formula & symmetry & case & functional & remark & mean density of states in a window of roughly ±0.4 eV centred on E$_F$ [states/eV per atom] \\
\hline
NiAs-type AlAs & - & lead substitutional on aluminum, 1 in 18 & SCAN & - & 0.203 \\
trigonal Si$_2$Ta & P3$_2$12, trigonal & antimony substitutional on tantalum, 1 in 9 & HISS & - & 0.234 \\
tetragonal In$_3$Sc$_{12}$Zn & P4/mmm, tetragonal & - & HSE06 & - & 1.155 \\
monoclinic IrLa$_4$O$_7$ & C2/m, monoclinic & - & r2SCAN+SOC & - & 0.191 \\
tetragonal Cu$_6$NiZn & P4/mmm, tetragonal & - & HSE06 & - & 0.254 \\
CuAuPdY$_{3}$Mg$_{3}$ & P3 & - & r2SCAN+SOC & - & 0.716 \\
hexagonal CInTiV & P6$_3$mc, hexagonal & neutral interstitial titanium, 32-atom cell & r2SCAN & doubtful: a missing or small moment may come from starting with too little spin, or none & 0.554 \\
monoclinic Pt$_2$Te$_3$ & C2/m, monoclinic & - & r2SCAN+SOC & - & 0.329 \\